DFT results

DFT (LDA) gives a 6-layer stack of BN in Ab Bc Ca Ab Ca Ab stacking (sites lettered from the bottom, anions in capitals) (remark: not checked against measurements) a van der Waals gap between the facing atomic planes of layers 1 and 2 from the bottom of 3.228 Å, a van der Waals gap between the facing atomic planes of layers 2 and 3 from the bottom of 3.233 Å, a van der Waals gap between the facing atomic planes of layers 3 and 4 from the bottom of 3.232 Å, a van der Waals gap between the facing atomic planes of layers 4 and 5 from the bottom of 3.228 Å and a van der Waals gap between the facing atomic planes of layers 5 and 6 from the bottom of 3.224 Å.